Computed values

DD-PBE0 on HSE06 geometries run on tetragonal SrTiO3, Ru incorporated on the Ti sublattice, charge +1, spin 3/2, about C1 symmetry, nucleus: Sr with 12 O at 2.66 to 2.85 Å, 3.4 Å from the atom with the most spin, mean of 3 alike (remark: some of the distortion may be the host's own) finished: quadrupole coupling eQVzz/h of ⁸⁷Sr = 4.65 MHz, net spin on the atom (in its Voronoi cell) = 0.002 electrons